DFT results

At the rev-vdW-DF2 on r2SCAN+rVV10 geometries level, the reaction Si-O + HBr → Si-Br + H-O of one molecule with one Si-O bond in amorphous SiO₂ with one OH group per six Si atoms (Si₃₆O₇₅H₆ model) (at one 1.61 Å bond picked for a low product, with the attacked Si bonded to 4 O, and the leaving O to 2 Si at an angle of 141° to the bond) (remark: not checked against measurements; the glass is a bond-switching model) shows an energy of the molecule beside the bond before it reacts (relative to the free gas and the empty glass) of -0.04 eV.